Simulation summary

Task: estimate the r²SCAN+SOC result for a neutral Ag-on-Pd antisite in LaPd4Ag2 in I4/mmm (28-atom cell).
Answer: density of states within about 0.4 eV of the Fermi level 0.364 states/eV per atom

Q: What does HSE06 give for zinc at the tin position (Zn_Sn) in SnPt2Sc in P6_3/mmc, hexagonal (1 out of 8)?
A: The density of states within about 0.4 eV of the Fermi level is 0.369 states/eV per atom.